Calculated properties

[ωB97M-V//ωB97X-D3(BJ)] the gas-phase ion-pair formation e⁻ + RhO(OH)2 → Rh(OH)2⁺ + O⁻ + e⁻ (remark: not checked against measurements; unsure, as CCSD(T) disagrees; a ground state's spin is unsure): thermochemical threshold E_th(0 K) = 11.18 eV
[CCSD(T)//ωB97X-D3(BJ)] ionizing collision of an electron with a free SnH3F molecule producing SnH3 + F⁺ + 2e (remark: not checked against measurements): thermochemical threshold E_th(0 K) = 22.37 eV
[r2SCAN-D4//ωB97X-D3(BJ)] ionizing electron–Mo(CO)3(PF3) collision in the gas phase that yields the Mo(CO)3 cation, a neutral PF3 fragment and 2 free electrons (remark: not checked against measurements): thermochemical threshold E_th(0 K) = 9.68 eV
[B2GP-PLYP-D3(BJ)//ωB97X-D3(BJ)] the gas-phase dissociative ionization e⁻ + GaMe2Br → GaMeBr + CH3⁺ + 2 e⁻ (remark: not checked against measurements): thermochemical threshold E_th(0 K) = 12.89 eV
[r2SCAN-D4//ωB97X-D3(BJ)] S(O)H2 + O⁻ channel of DEA to gaseous SO2H2 (remark: not checked against measurements): thermochemical threshold E_th(0 K) = 3.00 eV
[ωB97M-V//ωB97X-D3(BJ)] the gas-phase ion-pair formation e⁻ + MoCl2(CO)2 → MoCl2(CO)⁻ + CO⁺ + e⁻ (remark: not checked against measurements): thermochemical threshold E_th(0 K) = 13.38 eV
[B2GP-PLYP-D3(BJ)//ωB97X-D3(BJ)] gas-phase EI fragmentation CH2FCF3 + e⁻ → [CF3CH2]⁺ (rearrangement ion) + F + 2e⁻, parent molecule: 1,1,1,2-tetrafluoroethane (remark: this method's mean absolute error is over its lab check's limit): thermochemical threshold E_th(0 K) = 13.59 eV
[r2SCAN-D4//ωB97X-D3(BJ)] the gas-phase dissociative ionization e⁻ + ZnCl(OH) → Zn(OH) + Cl⁺ + 2 e⁻ (remark: not checked against measurements): thermochemical threshold E_th(0 K) = 17.47 eV
[B2GP-PLYP-D3(BJ)//ωB97X-D3(BJ)] the gas-phase dissociative electron attachment e⁻ + SnH3Br → SnH3⁻ + Br (remark: not checked against measurements): thermochemical threshold E_th(0 K) = 1.58 eV
[PBE0-D3(BJ)//ωB97X-D3(BJ)] reaction W(CF3)Cl5(g) + e⁻ → WCl5⁻(g) + CF3⁺(g) + e⁻ (remark: not checked against measurements): thermochemical threshold E_th(0 K) = 6.58 eV
[CCSD(T)//ωB97X-D3(BJ)] GeH2⁻ formation by dissociative electron capture in gaseous GeH2(vinyl) with loss of a C2H3 radical (remark: not checked against measurements): thermochemical threshold E_th(0 K) = 1.49 eV
[ωB97M-V//ωB97X-D3(BJ)] dissociative electron attachment to gas-phase RuO2Cl2 yielding RuOCl2⁻ + O (remark: not checked against measurements; unsure, as CCSD(T) disagrees): thermochemical threshold E_th(0 K) = 0.27 eV
[r2SCAN-D4//ωB97X-D3(BJ)] reaction POCl2(g) + e⁻ → POCl⁺(g) + Cl⁻(g) + e⁻ (remark: not checked against measurements): thermochemical threshold E_th(0 K) = 9.17 eV
[r2SCAN-D4//ωB97X-D3(BJ)] the gas-phase ion-pair formation e⁻ + HfCl4(NH3) → HfCl4⁻ + NH3⁺ + e⁻ (remark: not checked against measurements): thermochemical threshold E_th(0 K) = 9.75 eV
[r2SCAN-D4//ωB97X-D3(BJ)] gas-phase dissociative ionization e⁻ + Si(OH)2(OMe)2 → Si(OH)2(OMe) + OCH3⁺ (rearranged) + 2 e⁻ (remark: not checked against measurements): thermochemical threshold E_th(0 K) = 12.39 eV
[B2GP-PLYP-D3(BJ)//ωB97X-D3(BJ)] gas-phase dissociative ionization e⁻ + InMe(OH2) → In(OH2) + CH3⁺ + 2 e⁻ (remark: not checked against measurements): thermochemical threshold E_th(0 K) = 12.04 eV